Task: estimate the PBEsol result for CaZn3O4 (space group #8) (P1 atomic arrangement with 46% mixed pairs).
Answer: D_calc 4.797 g cm⁻³, average distance from each atom to its closest neighbor 1.998 angstrom, lattice parameter along the a axis 10.56 angstrom, cell parameter along the b axis 6.734 angstrom, c 7.845 angstrom and ∠(a, c) of the conventional cell 131.9 degrees

Q: What does r2SCAN give for Sr3Al3Ge2NbO14 (space group #150) (remark: doubtful)?
A: The hole eff. mass (directional harmonic avg.) is 3.127 m0.

Q: What does r2SCAN+rVV10 give for GeFBr (space group #11) (at the lattice parameters of SnFBr)?
A: The calculated E_g (direct) is 3.680 eV.

Q: What does r2SCAN+rVV10 give for CuMoSe3Te (space group #6) (remark: doubtful: it includes the strain energy of another functional's geometry)?
A: The heat of formation is -0.17 eV per atom.

Q: What does PBEsol give for CsRbLa2O4 (space group #187)?
A: The S-wave velocity of the polycrystalline material is 2.336 km/s and the Debye temperature derived from elastic moduli is 287.0 K.

Q: What does PET-OMat-S (machine-learned potential) give for Mn4GeTe5 (space group #166) (remark: not the ground state)?
A: The compression modulus is 44 GPa.

Task: estimate the HSE06+D3 result for LiCdI3 (space group C2/m) (-1.6% uniaxial strain along [100]).
Answer: calculated VBM–CBM gap 3.61 eV

Task: estimate the r2SCAN result for IrAuS4 (space group #10) (biaxially strained by +0.75% in the (001) plane).
Answer: calculated E_g (direct) 1.006 eV